According to r2SCAN, the (100) surface of YRh2B2C (I4/mmm) (9.4 Å film) has a work function φ of 4.2 eV.

At the r2SCAN level, the CrV2MoN4 (11-20) surface (P3m1) (film thickness 6.8 Å) shows a work function φ of 4.0 eV.

At the WC level, the SrPt2In2 (110) surface (C2/m) (film thickness 12.1 Å) shows a work function φ of 4.2 eV.

According to r2SCAN, the (11-20) surface of MgSc4PdCu2 (R-3m) (4.7 Å film) has a work function φ of 3.6 eV.

At the HSE06 level, the Hf2ZnC (001) surface (Cmcm) (film thickness 6.7 Å) shows a work function φ of 4.0 eV.

According to HSE12s, the Mn2Fe5 (010) surface (P-1) (film thickness 10.6 Å) has a work function φ of 3.6 eV.

At the HSE06 level, the LaIrGe (001) surface (P2_13) (film thickness 9.7 Å) shows a work function φ of 3.5 eV.

At the HSE06 level, the LaYGa2Al2 (11-20) surface (P-3m1) (film thickness 6.4 Å) shows a work function φ of 4.0 eV.

According to r2SCAN, the RuPt2Al4 (10-11) surface (R-3m) (film thickness 10.8 Å) has a work function φ of 4.4 eV.

At the HSE06 level, a (10-11)-cut slab of HfB2 (~15 Å thick, outermost Hf replaced by V) shows a work function φ of 4.8 eV.

According to HSE06, the Sc4AsTe3 (100) surface (I4/mmm) (film thickness 8.5 Å) has a work function φ of 3.1 eV.

According to BLYP, the (001) surface of ScHf4N4 (I4/m) (9.0 Å film) has a work function φ of 1.8 eV.

At the WC level, the (11-20) surface of Cr2C (R-3m) (6.9 Å film) (remark: doubtful) shows a work function φ of 4.0 eV.

According to HSE06, a (110)-cut slab of HfPdCu (~7 Å thick, outermost Cu replaced by Co) (remark: doubtful) has a work function φ of 4.2 eV.

At the LDA level, the TiPtGa (11-20) surface (P6_3/mmc) (film thickness 6.5 Å) shows a work function φ of 5.0 eV.

At the PBEsol level, the Ti2Ag (101) surface (I4/mmm) (film thickness 11.3 Å) shows a work function φ of 3.5 eV.